Simulation summary

At the DFT (PBEsol) level, Cd3HgSTe3 (P3m1) (remark: without LO-TO splitting) shows a highest Γ-point phonon frequency of 264 cm⁻¹.